First-principles data

CsMgH2F (P4/mmm, #123) by SOGGA => volume 14.6 Å³ per atom